DFT results

Compound	System	Method	Remark	E_f [eV]
layered TiLiO2	neutral Li vacancy (V_{Li}), vs. pure elements, 28 atoms/cell	WC	doubtful: it includes the strain energy of another functional's geometry	1.76